Calculated properties

PET-OMat-S (machine-learned potential) predicts that CdHg2Zn5Se8 in Pm has a volume of 26.1 Å³/atom.
GLLB-SC gives GaAlAs2 in C222, no. 21 ((010) in-plane biaxial strain of +3%, no out-of-plane cell relaxation) a calculated smallest direct gap of 1.085 eV.
DFT (PBEsol) gives CdHg2S3 in Imm2, no. 44 a bulk modulus of 61 GPa.
PBEsol+D3(BJ) gives SnGeO4 in Cmmm, no. 65 (-1% isotropic strain within the (001) plane) an energy relative to the unstrained cell of 2.153 meV/atom and a mean in-plane stress, positive in tension of -3.212 GPa.